Relaxed structures from a DFT study of an O vacancy near the interface of ZrO2/SiO2 on Si(001)

They can include metastable forms and reference structures, such as a clean host or a free molecule. Learned potentials proposed many of the starting structures, and made any amorphous part.

A periodic cell (H8O259Si244Zr66, charge +1, net moment 1 μB), relaxed in HSE06:
577
Lattice="10.8885 10.8885 0 -10.8885 10.8885 0 1.0815 -0.3679 38.1182" pbc="T T T"
O 3.051 8.213 -0.003
O -2.546 8.105 0.237
O 2.87 13.602 0.178
O -2.542 18.996 0.24
Si -1.412 9.265 0.283
Si 4.045 14.729 0.296
Si -1.405 20.153 0.282
Si 2.001 7.035 0.391
Si -6.731 9.362 0.447
Si -9.168 12.582 0.379
Si 1.61 12.605 0.436
Si 2.027 17.94 0.384
Si -3.656 6.957 0.518
Si 4.117 9.37 0.454
Si -3.665 17.862 0.525
Si -1.666 3.57 0.628
Si -3.383 12.707 0.608
Si 7.533 12.682 0.59
Si -6.711 14.842 0.577
Si -1.697 14.469 0.65
Si 0.259 8.15 1.574
Si 2.846 10.934 1.643
Si 0.269 19.039 1.563
Si -7.988 10.93 1.653
Si -2.405 10.907 1.723
Si 8.51 10.904 1.73
Si 5.695 13.669 1.672
Si 3.042 16.343 1.728
Si 0.207 2.781 1.812
Si -2.545 5.373 1.827
Si 2.961 5.482 1.849
Si -5.221 8.168 1.782
Si 5.658 8.194 1.776
Si -5.135 13.662 1.842
Si -2.555 16.281 1.841
Si 0.119 13.645 1.874
Si -1.087 6.797 3.023
Si -9.337 9.538 3.018
Si 1.547 9.534 3.026
Si 4.295 12.263 2.994
Si -1.072 17.69 3.026
Si -6.532 6.785 3.148
Si -3.838 9.57 3.071
Si 7.06 9.575 3.076
Si -6.607 12.267 3.065
Si 1.577 15.045 3.086
Si -1.033 1.299 3.163
Si -3.942 4.103 3.176
Si 1.551 4.141 3.168
Si 4.369 6.817 3.181
Si -1.096 12.181 3.208
Si -3.895 15.034 3.27
Si -2.492 2.708 4.428
Si -7.95 8.19 4.405
Si -2.467 8.167 4.4
Si 2.927 8.203 4.427
Si -5.23 10.901 4.435
Si 5.652 10.919 4.407
Si 2.949 13.625 4.394
Si -2.46 19.057 4.399
Si 0.202 5.501 4.498
Si -10.604 10.844 4.513
Si 0.267 10.836 4.516
Si -7.947 13.626 4.457
Si -2.493 13.593 4.5
Si 0.238 16.377 4.466
Si -5.225 5.46 4.559
Si 5.658 5.485 4.602
Si -1.153 4.088 5.812
Si -3.818 6.834 5.829
Si 1.587 6.848 5.817
Si -6.588 9.535 5.799
Si -1.135 9.498 5.824
Si 4.308 9.553 5.794
Si -9.274 12.251 5.84
Si -3.884 12.253 5.822
Si 1.622 12.261 5.806
Si 7.021 12.254 5.784
Si -1.118 14.986 5.82
Si 4.271 14.965 5.824
Si 1.59 17.736 5.803
Si -1.128 20.393 5.816
Si 4.274 4.088 5.861
Si -3.806 17.742 5.85
Si 8.385 10.89 7.137
Si 0.223 2.731 7.172
Si -2.49 5.449 7.199
Si 2.922 5.478 7.18
Si -5.209 8.186 7.172
Si 0.221 8.161 7.199
Si 5.678 8.203 7.177
Si -7.919 10.9 7.201
Si -2.505 10.882 7.15
Si 2.966 10.911 7.187
Si -5.23 13.616 7.184
Si 0.243 13.616 7.169
Si 5.667 13.616 7.153
Si -2.475 16.34 7.199
Si 2.932 16.361 7.159
Si 0.228 19.05 7.189
Si -1.161 1.362 8.511
Si -3.879 4.082 8.529
Si 1.572 4.116 8.528
Si -6.578 6.807 8.523
Si 4.312 6.817 8.527
Si -9.303 9.526 8.534
Si -3.845 9.544 8.535
Si 1.588 9.533 8.528
Si 7.048 9.557 8.533
Si -1.152 12.252 8.507
Si 4.338 12.271 8.543
Si -3.868 14.974 8.534
Si 1.586 15.007 8.521
Si -1.131 6.806 8.567
Si -6.559 12.266 8.562
Si -1.124 17.702 8.566
Si 2.966 2.785 9.873
Si -5.228 5.444 9.896
Si 0.221 5.444 9.921
Si 5.663 5.448 9.895
Si -7.921 8.178 9.892
Si -2.508 8.175 9.912
Si 2.966 8.185 9.893
Si 8.383 8.181 9.908
Si -5.178 10.91 9.904
Si 0.185 10.869 9.861
Si 5.71 10.917 9.9
Si 11.071 10.869 9.861
Si -2.522 13.596 9.889
Si 8.359 13.598 9.889
Si 2.978 13.675 9.865
Si 0.229 16.332 9.914
Si 1.573 1.38 11.107
Si 1.58 12.271 11.1
Si -1.193 4.087 11.231
Si 7.003 6.82 11.249
Si -6.518 9.532 11.232
Si 4.372 9.537 11.229
Si -1.185 14.977 11.226
Si 4.329 4.107 11.304
Si -3.888 6.815 11.254
Si 1.598 6.823 11.25
Si -1.169 9.539 11.296
Si 9.719 9.54 11.297
Si -3.847 12.248 11.319
Si 7.037 12.25 11.322
Si 4.33 14.994 11.308
Si 1.6 17.708 11.251
Si -7.907 10.975 12.432
Si 2.983 10.977 12.431
Si 0.182 2.655 12.467
Si 0.19 13.544 12.462
Si -2.54 5.463 12.611
Si 2.976 5.517 12.639
Si 0.231 8.173 12.611
Si -2.536 16.354 12.603
Si 2.978 16.405 12.641
Si 0.232 19.061 12.608
Si -5.193 8.179 12.668
Si 5.694 8.18 12.665
Si -2.545 10.849 12.73
Si 8.341 10.85 12.73
Si -5.2 13.619 12.69
Si 5.689 13.62 12.696
Si 1.539 4.045 13.739
Si 1.542 14.933 13.74
Si -9.209 9.605 13.77
Si 1.681 9.606 13.768
Si -1.149 6.819 13.966
Si -6.601 12.206 13.961
Si -1.091 12.214 13.955
Si 4.288 12.205 13.964
Si 9.792 12.213 13.96
Si -1.148 17.708 13.961
Si -6.624 6.923 14.085
Si 4.264 6.921 14.082
Si -3.864 15.014 14.052
Si 7.022 15.013 14.064
Si -3.872 9.48 14.185
Si 7.014 9.479 14.183
Si 2.626 2.521 15.102
Si 0.052 5.179 15.101
Si 2.628 13.409 15.104
Si 0.054 16.07 15.097
Si 0.569 0.182 15.187
Si -2.158 2.966 15.229
Si -7.601 8.779 15.248
Si 3.288 8.778 15.246
Si 0.572 11.072 15.187
Si -2.156 13.858 15.218
Si -5.781 10.404 15.261
Si 5.107 10.403 15.261
Si -5.026 5.768 15.357
Si 5.864 5.764 15.351
Si -2.637 7.848 15.507
Si 8.25 7.847 15.501
O 1.571 1.391 15.624
O 1.571 12.281 15.628
O -1.041 4.083 15.697
O -1.04 14.974 15.692
O -3.817 6.768 15.8
O 7.071 6.766 15.796
H 0.835 5.802 16.19
H 0.836 16.694 16.185
O 3.037 3.33 16.446
O 3.043 14.218 16.448
O -2.717 13.096 16.548
O 0.326 10.246 16.583
O 8.177 13.09 16.561
O 0.324 21.135 16.583
O 2.502 8.656 16.71
H -5.5 10.832 16.661
H 5.389 10.828 16.662
O 2.503 19.548 16.713
O 5.142 5.389 16.76
O 5.135 16.294 16.766
O -1.973 8.104 16.994
O -1.973 18.993 16.986
Si 1.299 9.368 17.559
Si 1.295 20.256 17.56
Si 2.577 3.396 17.995
O -0.848 5.939 18.044
Si 2.58 14.286 17.996
O -4.419 14.42 17.965
O 6.472 14.434 17.952
O -0.85 16.825 18.034
O 1.065 4.009 18.125
Si -3.021 13.612 18.051
Si 7.865 13.617 18.06
O 1.066 14.897 18.12
Si 5.316 4.641 18.173
Si -1.091 7.527 18.242
Si 5.315 15.537 18.174
Si -1.095 18.414 18.234
O 0.346 19.147 18.249
O 0.348 8.262 18.253
O -1.668 3.503 18.532
O -1.666 14.388 18.523
O -8.252 12.805 18.613
O 2.642 12.808 18.616
O 3.823 4.212 18.665
Si -0.39 4.518 18.693
O -8.918 10.272 18.716
O 1.98 10.273 18.712
O 3.824 15.104 18.667
Si -0.391 15.406 18.685
O -3.385 12.388 19.014
O 7.481 12.41 19.037
O 5.934 5.566 19.349
O -4.953 5.569 19.353
Si -8.842 11.653 19.559
Si 2.054 11.652 19.558
O -1.854 7.777 19.678
O -1.863 18.661 19.667
O 0.541 1.244 19.949
O 0.548 12.126 19.949
O -4.242 10.104 20.035
O 6.631 10.116 20.051
O -0.182 4.747 20.269
Si -3.357 11.45 20.314
Si 7.52 11.46 20.33
O -0.185 15.638 20.261
O -1.775 11.135 20.546
O 9.104 11.144 20.544
Si -4.523 5.2 20.872
O -7.966 11.483 20.9
O 2.93 11.481 20.9
Si -4.529 16.093 20.871
Si -0.508 1.026 21.133
Si -0.501 11.912 21.133
O -3.077 4.555 21.154
O -3.083 15.448 21.156
Si -1.696 8.007 21.282
Zr -4.92 8.813 21.349
Si -1.699 18.897 21.269
Zr 5.959 8.824 21.368
O -5.623 15.059 21.508
O 5.274 15.053 21.508
O -4.545 6.666 21.579
O 6.338 6.673 21.571
O -0.53 8.96 21.686
O -3.839 12.125 21.693
O 7.048 12.124 21.717
O -0.528 19.85 21.66
O 3.24 5.772 21.769
O 3.246 16.658 21.753
Zr -1.181 4.475 21.885
O -0.857 13.304 21.949
Zr -1.181 15.363 21.878
O -0.865 2.415 21.957
O -6.758 8.24 21.98
O 4.12 8.245 21.971
O -1.58 6.598 22.129
O -3.052 8.58 22.075
O 7.839 8.583 22.07
O -1.577 17.49 22.12
O 2.834 3.165 22.232
O 2.845 14.05 22.227
O 1.536 18.575 22.248
Si 3.88 4.376 22.276
O 1.533 7.69 22.27
Si 3.886 15.265 22.271
O 0.162 0.291 22.416
O 0.167 11.179 22.419
Si 3.005 7.195 22.48
Si 3.005 18.077 22.47
O -5.503 10.275 22.645
O 5.367 10.291 22.665
Zr -7.776 11.93 22.817
Zr 3.128 11.93 22.815
O 0.38 4.813 23.234
Zr 0.684 9.237 23.224
O 0.385 15.699 23.224
Zr 0.68 20.119 23.203
Zr -3.324 6.642 23.404
O -8.315 9.966 23.352
O 2.581 9.975 23.373
Zr -3.323 17.538 23.392
Zr -4.318 11.754 23.587
Zr 6.566 11.76 23.613
O -6.027 12.824 23.644
O 4.858 12.825 23.679
O 1.589 1.831 23.819
O 1.601 12.717 23.817
O 3.847 4.589 23.933
O -4.433 5.026 23.938
O 3.848 15.487 23.925
O -4.434 15.927 23.927
Zr -0.468 1.553 24.045
O -2.046 4.889 24.023
Zr -0.46 12.439 24.044
O -2.045 15.776 24.006
O 3.336 7.213 24.147
O -5.018 7.617 24.149
O 5.87 7.631 24.134
O -2.48 12.888 24.078
O 8.399 12.899 24.097
O 3.33 18.096 24.137
Zr 1.836 3.842 24.25
Zr -6.465 9.206 24.211
Zr 4.424 9.217 24.24
Zr 1.844 14.729 24.238
Zr -0.476 6.04 24.826
O 0.565 7.848 24.794
O 10.627 10.632 24.841
Zr -0.476 16.927 24.814
O 0.563 18.732 24.772
O -2.176 7.455 24.869
O -0.243 10.635 24.852
O -2.176 18.345 24.86
O -4.669 10.166 24.969
O 6.219 10.17 24.988
Zr 5.018 5.944 25.091
Zr -3.388 14.517 25.113
Zr 7.5 14.522 25.142
Zr 5.019 16.824 25.099
O -7.197 11.21 25.17
O 3.701 11.202 25.22
O 0.106 13.973 25.342
O 0.099 3.082 25.353
O 1.365 16.378 25.549
O 1.365 5.49 25.56
O -4.329 12.586 25.592
O 6.561 12.584 25.626
Zr -6.368 13.094 25.776
Zr 4.52 13.085 25.826
O 2.7 3.028 25.992
O 2.701 13.924 25.988
O -5.303 14.912 26.036
Zr 2.13 7.317 26.149
O -7.191 8.77 26.124
O 3.696 8.764 26.15
O 5.576 14.909 26.055
Zr 2.129 18.205 26.131
O -4.193 6.272 26.449
O 6.685 6.297 26.436
O 3.747 6.027 26.641
O -2.284 9.774 26.617
O 8.591 9.777 26.623
O 3.742 16.921 26.638
O -1.116 6.011 26.706
O -1.114 16.907 26.695
Zr -4.085 10.645 26.84
Zr -2.593 7.589 26.877
Zr 8.292 7.599 26.868
Zr -0.37 10.433 26.919
Zr 10.511 10.429 26.905
Zr 6.8 10.666 26.866
O 1.46 0.791 26.997
O -2.912 3.754 27.044
O 1.277 9.139 27.028
Zr -7.872 10.471 27.014
O 1.475 11.684 27.027
O -2.897 14.653 27.006
O 1.275 20.023 26.999
Zr 3.025 10.466 27.055
O -0.948 12.366 27.148
O 9.923 12.358 27.164
Zr 0.931 13.627 27.237
Zr 0.927 2.736 27.253
O -6.183 11.786 27.421
O 4.706 11.791 27.477
O -4.381 8.822 27.68
O 6.485 8.848 27.702
Zr -4.397 4.919 28.017
Zr -4.394 15.817 27.988
O -0.917 7.949 28.139
O -0.915 18.847 28.12
O 1.887 6.874 28.203
O 1.876 17.754 28.186
O -0.51 3.933 28.323
O -3.626 12.038 28.257
O 7.252 12.036 28.308
O -0.504 14.825 28.323
O 2.233 3.768 28.459
Zr -2.005 13.393 28.511
Zr 8.881 13.383 28.54
O 2.239 14.635 28.457
Zr 3.354 5.467 28.64
O -5.991 14.578 28.559
O 4.904 14.564 28.596
Zr 3.346 16.35 28.636
O -2.868 6.189 28.679
O -2.867 17.093 28.653
Zr -0.936 5.88 28.872
Zr -0.936 16.781 28.856
O -5.697 6.396 28.985
O 5.201 6.401 28.988
O -8.111 9.684 29.008
O -0.288 10.35 29.026
O 10.612 10.344 29.008
Zr 0.812 8.53 29.14
O 2.778 9.684 29.051
Zr 0.824 19.414 29.118
Zr -5.31 12.769 29.25
Zr 5.591 12.776 29.346
O 0.865 1.891 29.531
Zr -5.097 8.328 29.528
Zr 5.783 8.329 29.543
O -3.585 14.391 29.501
O 0.844 12.768 29.575
O 7.289 14.352 29.564
O -5.496 10.468 29.739
O 5.402 10.495 29.813
O -7.181 12.385 29.977
O 3.713 12.399 30.045
O 0.147 6.955 30.266
O 0.138 17.854 30.253
Zr 2.339 2.944 30.354
O -1.705 12.739 30.418
O 9.22 12.735 30.433
Zr 2.317 13.842 30.366
O 2.895 5.069 30.538
O 2.855 15.985 30.52
O 7.388 8.23 30.554
O -3.498 8.26 30.556
Zr -7.271 10.358 30.648
Zr 3.618 10.366 30.691
Zr 10.866 11.373 30.739
Zr -0.048 11.375 30.779
O -1.326 4.609 30.937
O -1.362 15.515 30.956
O 0.901 20.258 31.035
O -6.438 8.498 31.069
O 4.451 8.489 31.09
O 0.855 9.368 31.067
O -5.034 13.311 31.259
O 5.837 13.381 31.421
Zr -2.995 14.133 31.506
Zr 7.91 14.131 31.565
O 1.945 0.878 31.751
O 1.925 11.741 31.79
O 1.086 3.664 31.876
O 1.05 14.577 31.863
Si -3.187 8.445 32.127
Si 7.709 8.417 32.123
Si -0.289 4.477 32.153
O 3.506 14.279 32.233
Si -0.319 15.383 32.17
O 3.57 3.36 32.264
O -3.802 4.936 32.282
Zr 0.261 7.863 32.325
O -3.869 15.763 32.31
Zr 0.269 18.78 32.315
O 2.437 7.186 32.428
O -1.722 7.897 32.396
O 2.416 18.099 32.419
O -1.719 18.751 32.391
O -3.457 9.982 32.531
O 7.452 9.954 32.525
O 9.871 10.977 32.456
O -1.072 11.065 32.519
Zr 2.552 5.156 32.648
Si -5.976 13.413 32.599
Zr 2.51 16.071 32.635
Si 4.816 13.479 32.686
O 0.354 5.81 32.78
O 7.818 12.604 32.815
O -3.154 12.659 32.818
O 0.337 16.72 32.782
O -4.369 7.602 32.94
O 6.521 7.575 32.937
O -7.745 9.827 32.874
O 3.184 9.833 32.891
O -6.589 11.93 32.943
Zr -6.825 7.968 33.136
Si 8.406 11.141 33.112
Si -2.559 11.2 33.136
Si -8.129 11.375 33.115
O 4.233 12.001 33.055
O 4.751 5.925 33.23
Zr 4.061 7.959 33.158
Si 2.722 11.36 33.17
O 4.748 16.846 33.153
O -1.088 3.589 33.287
Si 6.394 5.944 33.31
Si -4.498 5.956 33.287
O -1.091 14.487 33.311
O 5.419 14.174 34.035
O 0.311 8.692 34.135
O 0.301 19.608 34.126
O 2.015 0.892 34.459
O 1.915 11.671 34.5
O 2.397 5.221 34.61
O 2.424 16.118 34.599
O -3.698 5.861 34.708
O 8.273 10.972 34.739
O -3.667 16.723 34.711
O -2.817 11.067 34.763
Si -0.915 3.455 34.933
O 3.398 7.622 35.019
Si -0.894 14.343 34.953
O 3.417 18.524 34.999
O 0.611 2.9 35.314
O 0.61 13.751 35.327
O 3.482 2.72 35.544
O -1.26 4.923 35.494
O -1.63 7.473 35.458
O 3.482 13.408 35.539
O 8.792 13.408 35.466
O -2.129 13.454 35.483
O -1.222 15.816 35.52
O -1.621 18.363 35.458
Si 1.963 2.021 35.609
Si 2.43 6.461 35.642
Si -0.132 8.135 35.572
Si 1.955 12.821 35.649
Si 5.107 13.665 35.563
Si 2.448 17.364 35.625
Si -0.127 19.034 35.561
Si -2.409 6.071 35.677
O 6.206 12.452 35.718
Si -2.381 16.954 35.688
Si 7.818 12.137 35.757
Si -3.177 12.26 35.78
O -4.81 12.682 35.755
O 0.948 17.891 35.935
O 0.934 6.99 35.972
Si -6.026 13.544 36.383
O -0.087 9.226 36.809
O 5.435 14.669 36.811
O -0.072 20.114 36.808
O 2 1.265 37.053
O 2.875 5.878 37.103
O 1.886 12.118 37.109
O -5.378 14.861 37.087
O 2.889 16.803 37.089
O -3.021 6.002 37.18
O -3.007 16.893 37.186
O 8.17 11.685 37.259
O -2.9 11.795 37.292
H -0.143 3.66 37.416
H -5.013 9.577 37.354
H 5.836 9.563 37.352
H -0.161 14.535 37.435
O -6.635 13.105 37.979
O -6.767 7.899 38.098
